| Compound | Symmetry | Method | Result |
|---|---|---|---|
| CuAu₅Zn₆ | Immm, no. 71 | DFT (r2SCAN) | reflection dip wavelength λ_dip 430 nm; dip reflectance 61 % |
| MgZrRhZn | F4̄3m, no. 216 | DFT (r2SCAN) | reflection dip wavelength λ_dip 700 nm; dip reflectance 41 % |
| KNaHfS₃ | C2/m, no. 12 | DFT (r2SCAN) | ΔH_f -1.73 eV per atom |
| GdY₃Au₄ | Pm, no. 6 | DFT (r2SCAN) | N(E_F) with SOC 0.65 per eV per atom |
| SrV4O8 | C2/m | r2SCAN+U | band gap pressure coefficient -27.4 meV/GPa; calculated band gap volume deformation potential 2.16 eV; calculated rate of change of the minimum vertical gap with the natural logarithm of volume 1.67 eV; fractional change in magnetic moment per fractional change in volume 0.04; B 78.7 GPa |
| Y2MgZn4Ga3 | P-4m2 | DFT (r2SCAN) | Re(ε) at 633 nm 0.63; optical dielectric constant (imaginary part, 633 nm) 22 |
| Mg₆Ga₅Al | Immm, no. 71 | DFT (r2SCAN) | partial DOS of Ga 4s states at E_F per eV and Ga atom 0.080; partial DOS of Ga 4p states at E_F per eV and Ga atom 0.41; partial DOS of Al 3p states at E_F per eV and Al atom 0.37 |
| C₁₅H₁₀N₂O | P1̄, no. 2 | r2SCAN+rVV10 | ΔH_f 0.03 eV per atom |
| FeNi₆Pt | P4/mmm, no. 123 | DFT (r2SCAN) | magnetic moment on the iron atom 3.17 μB; magnetic moment on the platinum atom 0.27 μB |
| Cs₂LiRhBr₆ | P3̄m1, no. 164 | r2SCAN+rVV10 | energy separation ΔE to the next valence band 0.00 eV |
| NaCeMnWO₆ | R3m, no. 160 | r2SCAN+U | absolute value of the spin moment μ_S at the Ce site (SOC included) 0.95 μB; absolute value of the spin moment μ_S at the Mn site (SOC included) 4.06 μB |
| ordered Hf₀.₁₂₅Zr₀.₇₅Ti₀.₁₂₅ | Amm2, no. 38 | DFT (r2SCAN) | partial DOS of Hf 5d states at E_F per eV and Hf atom 0.52; partial DOS of Zr 4d states at E_F per eV and Zr atom 0.68; partial DOS of Ti 3d states at E_F per eV and Ti atom 0.97 |